Calculated properties

Crystal & Space group & Case & Method & Remark & Result \\
\hline
Fe7Co & I4/mmm & Ni substituting for Fe (site 1 of 3), 1 in 28 & BEEF-vdW & doubtful: it includes the strain energy of another functional's geometry & substitution energy -0.02 eV \\
RbNaSe & P4/nmm, no. 129 & (100) facet, slab thickness = 7.2 Å & DFT (r2SCAN) & - & specific surface energy 0.40 J m⁻² \\
Zr₂IrCo & Cmcm, no. 63 & - & DFT (PBEsol) & - & θ_D from elastic constants 300.4 K \\
LaScIn & P4/nmm, no. 129 & Cd on the In site, 1/8 substitution & hybrid DFT (HSE06) & - & electronic density of states near the Fermi level (within about 0.4 eV) 0.942 states/eV per atom \\